First-principles data

hexagonal MnS$_6$Ta$_3$ in P6$_3$22; Meep, on r2SCAN+rVV10; wire-grid polarizer extinction ratio at 365 nm: 19.4 dB; WGP transmittance at 365 nm: 71 %
hexagonal GaPaZn in P6$_3$/mmc; Meep, on r2SCAN; wire-grid polarizer extinction ratio at 365 nm: 25.8 dB; WGP transmittance at 365 nm: 65 %